First-principles data

orthorhombic Co2N (dicobalt nitride) in #58; r2SCAN meta-GGA; imaginary part of the dielectric constant due to interband transitions at 3 eV: 12; imaginary part of the dielectric constant due to interband transitions at 5 eV: 8.7
monoclinic CaIn2F8 in #12; r2SCAN meta-GGA; pressure derivative of the band gap: 55.6 meV/GPa; computed ∂Eg/∂(ln V): -5.91 eV; computed direct-gap volume deformation potential aV: -5.67 eV; bulk modulus B: 106 GPa
NaNi2IO6 in R3; r2SCAN+U; absolute value of the nuclear quadrupole coupling constant of iodine: 15.5 MHz; highest nuclear quadrupole resonance frequency of iodine: 4.65 MHz
ZnMnTe2 in P-4m2; r2SCAN+rVV10 shifted to the HSE06 gap; refractive index for 589 nm light polarised normal to the c axis: 2.89; c-axis refractive index at 589 nm: 2.93